Calculated properties

With r²SCAN, we obtain for TiW3 (space group Fm-3m) a unit-cell edge length a of 6.320 Å.